Computed values

[PBE0-D3(BJ)/SMD//B3LYP-D4] aqueous H2O2 oxidation, with NH3 participating, of the Si–Ge bond in a cluster mimicking SiGe (SiH(OH)2-GeH3), 3 further explicit waters, etchant at 1 mol/L, its parts already together, multistep oxidation (remark: this method missed its lab check): ΔG of the reactant complex vs. separated reactants (25 °C) = 13.6 kJ/mol, ΔG‡(TS1) vs. separated reactants (Si–O formation + H transfer, 25 °C) = 41.7 kJ/mol, ΔG of the adduct intermediate with respect to the separate reactants at 25 °C = 30.2 kJ/mol, ΔG(TS2) vs. separated reactants, Ge–O bond forming, Si–Ge and O–O bonds breaking, 2 H transfers, T = 25 °C = 42.5 kJ/mol, Gibbs free energy of the product complex relative to the separated reactants at 25 °C = -431.6 kJ/mol
[r2SCAN] hafnium diboride (HfB2) [P6/mmm], C at a vacancy trap on the Hf sublattice, C next to 3 B, host B displaced off the lattice sites, including the vacancy's formation, C taken from diamond, removed Hf referred to the pure element (remark: not checked against measurements): heat of solution without zero-point correction = 8.82 eV
[ωB97X-D3(BJ)] gas-phase abstraction step [Ni(dmap)2] + CH3 → [Ni(CH3N(CH2)CH2CH(CH3)O)(dmap)] + CH4, dmap: 1-dimethylamino-2-propoxide (remark: spin-contaminated): Δ‡S at 298 K and 1 bar (doublet PES, referenced to separated reactants) = -131.1 J/(mol K), ZPE correction to the doublet barrier height measured from the isolated reactants = -3.1 kJ/mol
[LC-ωPBE-D3(BJ)/SMD//B3LYP-D4] aqueous cleavage of the Si-O bond of Si(OH)3-OCH3 (a cluster model of deposited SiO2) by water (helped by H3PO4), 3 further explicit waters, etchant at 1 mol/L, associative path (remark: this method missed its lab check): ΔG‡(25 °C, largest rise from reactants or any earlier minimum) = 69.5 kJ/mol, base-10 logarithm of the per-bond Eyring rate in s⁻¹ at 25 °C and an etchant concentration of 1 mol L⁻¹ = 0.6
[HSE06] SiO2 on the polar faces of 4H-SiC (model 3), O atom (bonded to 2 Si at 1.64 to 1.66 Å with an angle of 135°; 2.6 Å from the defect's centre; 1.7 Å into the amorphous SiO2 from the interface at the C face (000-1) of 4H-SiC) at an O vacancy (charge 0; 1.7 Å into the amorphous SiO2 from the interface at the C face (000-1) of 4H-SiC) in a stack (remark: one small model of the interface): ground-state intrinsic atomic orbital (IAO) charge on the oxygen atom = -0.89 e
[LAK with a full core hole on r2SCAN geometries] amorphous oxide with a metal composition of In:Ga:Zn = 1:3:6, O atom (of a hydroxyl; neighbours Zn at 1.98 Å (which has 4 O), Zn at 2.05 Å (4 O), Zn at 2.08 Å (4 O); H at 0.997 Å; 1.0 Å from the defect) at interstitial H (charge +1; as a hydroxyl; nearest metals Zn at 2.4 Å, Zn at 2.4 Å, Zn at 2.5 Å, Ga at 2.6 Å and Zn at 2.6 Å) (remark: such values missed their lab check; a learned potential made the glass): O K-edge absorption onset shift relative to the same atom without the defect = 1.88 eV, shift of the intensity-weighted mean energy of the O K-edge absorption vs. the same atom with the defect absent = 1.40 eV
[r2SCAN + one-dimensional multiphonon theory with HSE06 coupling] beta-silicon nitride, Tc_Si, net spin 1 μB at charge 0 and 0 μB at charge -1 (remark: from an extrapolated curve; other routes probably dominate; such values missed their lab check badly, and real capture can be far faster): hole-capture cross section of the -1 charge state at room temperature, direct multiphonon process = 1.2e-23 cm²
[LDA] P21/c monoclinic phase of Hf0.5Zr0.5O2 with Sr dopants on 6.25% of cation sites and W co-dopants on 6.25%, stress-free, one quasi-random Hf14Zr14Sr2W2O64 cell: mean strain-clamped static permittivity, electronic plus ionic = 20.1, ε_min^S (static, smallest principal value) = 16.3, intermediate principal value of the clamped static dielectric tensor = 21.1, largest principal static dielectric constant at fixed strain = 22.8
[r2SCAN ΔSCF on r2SCAN+rVV10 geometries] bare monoclinic ZrO2(-111), N atom (bonded to 2 C and Ti; one of 2 alike) of intact adsorbed Ti(NMe2)4, coverage 0.75 per nm² (remark: its lab check passed, but had no case like this): N 1s core ionization energy (relative to the vacuum level of the surface with no adsorbate, calibrated using one experimental peak) = 402.45 eV
[r2SCAN] a Ge vacancy near the interface of SiO2 on Si0.75Ge0.25(110) strained to Si, 6.5 Å into the Si0.75Ge0.25 from interface 2, at a site bonded to 1 Ge + 3 Si (remark: one site in one model; shallow levels aren't counted; includes a wider rearrangement of the stack): stable charge state at the VBM of Si0.75Ge0.25 = 0.00 e, lowest-energy charge state with the Fermi level at the Si0.75Ge0.25 CBM = -1 e
[r2SCAN ΔSCF on r2SCAN+rVV10 geometries] fluorinated wurtzite-phase ZnO(10-10) carrying 11.9 F/nm², surface Zn atom (bonded to 2 F and 2 O, and to F of the adsorbate; 1.3 Å below the adsorbate-free surface's top heavy atom) beside reacted XeF2 (split into FXe (on O) and F (on Zn)), coverage 0.75 per nm² (remark: its lab check passed, but had no case like this; the surface is metastable, as it has a lower form; its calibration, in a metal, may not carry over; other products may be lower): Zn 2p3/2 core ionization energy (relative to the vacuum level of the surface with no adsorbate, calibrated using one experimental peak) = 1028.58 eV
[ωB97M-V/SMD//B3LYP-D4] transition state in the aqueous cleavage of the Ti-N bond of TiF3-NH2 (a cluster model of the oxidised surface of a nitride of Ti) by OH⁻, 3 further explicit waters, etchant at 1 mol/L, hydrolysis; at this point: Ti-N breaks: bond order (Wiberg) of the Ti–N linkage to the departing fragment = 0.07, net atomic charge of the titanium centre from intrinsic atomic orbitals = 1.48 e, q_IAO(leaving N) = -0.85 e
[HSE06 ΔSCF] a-ZrO2/a-Al2O3 stack, O atom (bonded to 3 Zr at 2.04 to 2.23 Å; 2.0 Å from the defect's centre; 1.0 Å into the amorphous ZrO2 from the interface) at an O vacancy (charge +2; 1.8 Å into the amorphous ZrO2 from the interface) in a stack (remark: atoms' shifts narrowly missed their lab check; one small model of the interface; includes a wider rearrangement of the stack): ΔBE(O 1s) vs. the interior mean of defect-free amorphous ZrO2 = 0.72 eV
[HSE06] c-indium oxide, (Sn_In–N_O) defect complex, in its lowest form at each charge (remark: the pair may not be bound; its two charges lie on unlike sites or axes; not checked against measurements): (2+/1+) defect level above the top of the valence band = 1.18 eV, pressure coefficient of the (+2/+1) transition level relative to the valence band maximum = -7 meV/GPa, pressure coefficient of the energy separation from the (+2/+1) level up to the CBM = 45 meV/GPa
[ωB97M-V/SMD//B3LYP-D4] aqueous Si-Si hydrolysis in SiGe modeled as the Si(OH)3-Si(GeH3)3 cluster, 3 further explicit waters, in pure water, direct path with no adduct (remark: this method missed its lab check): ΔEel(separated reactants → reactant complex) = -53.5 kJ/mol, electronic energy of the first transition state relative to the separated reactants (Si-O forms, Si-Si breaks and H transfer) = 35.0 kJ/mol, electronic energy of the reaction intermediate (bond broken, new group bound to the centre) relative to the isolated reactants = -7.0 kJ/mol, relative electronic energy of TS2 (H transfer, separated reactants as zero) = 3.9 kJ/mol, electronic energy of the product complex relative to the isolated reactants = -135.9 kJ/mol
[optB88-vdW//rev-vdW-DF2] IrF6* → IrF5* + F* step on IrSi(011) with Si termination, axes b < a < c, and 7.6 I per nm² preadsorbed, 1.57 nm² cell (remark: the same calculation in rev-vdW-DF2 missed its lab check on clean surfaces' barriers; the layer rearranges into a higher form than its reference, and a lower one may exist; any barrier to entering the layer is left out): saddle-point energy with respect to the gaseous reactant = -2.25 eV